Ba1 Pt1 Zn1 in P4/nmm, no. 129 by r2SCAN → net magnetization 0.0 μB/atom
B6 Fe23 in Cmmm, no. 65 by r2SCAN → net magnetization 2.0 μB/atom
C2 Pb2 Zr3 in P3̄m1, no. 164 by r2SCAN → net magnetization 0.0 μB/atom
Hf1 O6 Ti2 in I4₁/amd, no. 141 by r2SCAN → net magnetization 0.0 μB/atom
Lu1 N3 W1 in C2/c, no. 15 by LDA → net magnetization 0.0 μB/atom
Pd1 Ti4 Zn1 in P4/mmm, no. 123 by r2SCAN+rVV10 → net magnetization 0.0 μB/atom
Mg1 O5 Zr2 in Cmcm, no. 63 by r2SCAN → net magnetization 0.0 μB/atom
TaCoB in Pnma by r2SCAN (remark: the magnetic order is undecided) → net magnetization 0.1 μB/atom
Cs2 F4 Sr1 in Pbam, no. 55 by r2SCAN+rVV10 → net magnetization 0.0 μB/atom
As3 Cs3 Ge1 Na2 in C2/m, no. 12 by rev-vdW-DF2 → net magnetization 0.0 μB/atom
Ga1 In1 Se3 in R3m, no. 160 by r2SCAN+rVV10 → net magnetization 0.0 μB/atom
Fe3Co4Si in Im-3m by r2SCAN → net magnetization 2.0 μB/atom
S13 Sc2 Zr5 in P1̄, no. 2 by r2SCAN+rVV10 → net magnetization 0.0 μB/atom
Ni8O7 in R-3m by r2SCAN → net magnetization 0.0 μB/atom
MgSc₂Se₄ spinel by r2SCAN+rVV10 → net magnetization 0.0 μB/atom
K3 Na1 O8 S2 in P3̄m1, no. 164 by r2SCAN → net magnetization 0.0 μB/atom